{"compound": "SrZnO2 (strontium zinc oxide)", "space_group": "R-3m", "method": "PBEsol+D3(BJ)", "hole mass (harmonic mean over directions) [m_e]": 1.300}
{"compound": "CaTlO6Cl", "space_group": "P312", "method": "DFT-LDA", "remark": "doubtful", "hole mass (harmonic mean over directions) [m_e]": 4.514}
{"compound": "LuGaO3", "space_group": "R-3c", "method": "MS0", "hole mass (harmonic mean over directions) [m_e]": 1.484}
{"compound": "Ag2Ga2Te3S", "space_group": "C2", "method": "DFT-LDA", "remark": "doubtful: the gap is so narrow that the bands may be inverted", "hole mass (harmonic mean over directions) [m_e]": 0.090}
{"compound": "CsMg4P2As", "space_group": "P4/mmm", "method": "r2SCAN meta-GGA", "hole mass (harmonic mean over directions) [m_e]": 1.206}
{"compound": "HgGeF6", "space_group": "R-3", "method": "vdW-DF2", "hole mass (harmonic mean over directions) [m_e]": 3.106}
{"compound": "Cu2GaBS4", "space_group": "I-4", "method": "r2SCAN meta-GGA", "hole mass (harmonic mean over directions) [m_e]": 0.914}
{"compound": "In2GaAl2Sb5", "space_group": "R3m", "method": "r2SCAN+D3(BJ)-ATM", "remark": "doubtful: the gap is so narrow that the bands may be inverted", "hole mass (harmonic mean over directions) [m_e]": 0.106}
{"compound": "SiGeBi2Se6", "space_group": "P31m", "method": "r2SCAN+rVV10", "hole mass (harmonic mean over directions) [m_e]": 0.533}
{"compound": "MgSiO3", "space_group": "R32", "method": "BLYP", "hole mass (harmonic mean over directions) [m_e]": 2.977}
{"compound": "Sr2SnI6", "space_group": "C2/m", "method": "DFT-LDA", "hole mass (harmonic mean over directions) [m_e]": 1.032}
{"compound": "Be2Cd2S3Se", "space_group": "P3m1", "method": "DFT (PBEsol)", "hole mass (harmonic mean over directions) [m_e]": 0.440, "shear modulus (Hill average) [GPa]": 27.26, "Young's modulus (Hill average) [GPa]": 71.93, "elastic constant C11 [GPa]": 90.62, "elastic constant C12 [GPa]": 45.04}
{"compound": "MgVO2", "space_group": "C2/m", "method": "mBJ", "remark": "doubtful", "hole mass (harmonic mean over directions) [m_e]": 3.748}
{"compound": "In3Al4As7", "space_group": "R3m", "method": "DFT (PBEsol)", "hole mass (harmonic mean over directions) [m_e]": 0.127, "shear modulus (Hill average) [GPa]": 33.06, "Young's modulus (Hill average) [GPa]": 84.66, "elastic constant C11 [GPa]": 114.4, "elastic constant C12 [GPa]": 41.98}
{"compound": "RbBe4As3", "space_group": "P4/mmm", "method": "mBJ", "hole mass (harmonic mean over directions) [m_e]": 0.337}
{"compound": "CaMgTl2I6", "space_group": "Pm", "method": "r2SCAN+rVV10+SOC", "hole mass (harmonic mean over directions) [m_e]": 0.645, "energy of mixing from CaTlI3 and MgTlI3 in the P21/m structure [meV/atom]": 5.710}